First-principles data

Formula & Space group & System & Method & Remark & Result \\
\hline
Cd$_3$Mg$_2$ZnTe$_6$ & P31m & - & LDA & - & average electron effective mass 0.09 m0 \\
Mg$_3$P$_2$ & P$\bar{3}$m1 & neutral Mg-site vacancy (4-fold site), magnesium-rich, 30 atoms/cell & PBEsol & - & energy of formation 3.1 eV \\
Pt2Mo-type MoNi$_2$(110) surface & Immm & 10.5 Å slab & LDA & doubtful: it includes the strain energy of another functional's geometry & γ$_{surf}$ 2.8 J m⁻² \\
Pb$_2$Si$_3$CGe$_4$ & Cm & - & PBE & - & ρ 6.097 g/cc; avg. NN distance r$_{NN}$ 2.387 Å; lattice parameter a 22.15 Å; b lattice parameter 3.105 Å; unit cell dimension c 6.461 Å; conventional unit-cell parameter β 100.7 ° \\
Sn$_2$SiGe & Imm2 & - & SevenNet-0 (machine-learned potential) & - & mean atomic volume 29 Å^3/atom \\
In$_2$Ga$_2$P$_3$As & Cmm2 & - & r2SCAN+SOC & - & theoretical width of the largest electronic gap close to E$_F$ 1.009 eV; theoretical HOMO-LUMO energy gap ΔE$_{HL}$ 1.009 eV \\
Ca$_2$OsH$_6$(111) surface & Fm$\bar{3}$m & 4.1 Å slab & PBE0@PBE & - & VBM depth below vacuum 5.0 eV \\
ThRhSi$_3$(100) surface & I4mm & 6.4 Å slab & r2SCAN+SOC & - & density of states within about 0.2 eV of the Fermi energy 0.490 states/eV per atom \\
HfGeO$_4$(100) surface & Cmmm & 9.7 Å slab & PBE & - & E$_{vac}$ − E$_{CBM}$ 7.2 eV \\
Ta3NbP4 & C2 & - & PBEsol & - & E$_{mix}$ (ref. NbP and TaP, both I41md) -1.323 meV per atom \\
rhombohedral YOF(0001) surface & - & 6.3 Å slab & LDA & doubtful: it includes the strain energy of another functional's geometry & γ$_{surf}$ 1.3 J m⁻² \\
InAlNSb & P3m1 & - & PBEsol & - & lattice parameter a 3.877 Å; unit cell dimension c 6.566 Å; ρ 5.393 g/cc; avg. NN distance r$_{NN}$ 2.157 Å; shortest interatomic distance 1.863 Å \\